1. MoOI3* on tetragonal MoSi2(110) (Mo/Si termination): rev-vdW-DF2 (remark: this method missed its lab check) adsorption energy (negative values indicate binding) -5.51 eV, E_form using solid Mo and HI, H2O and H2 gases as references -6.25 eV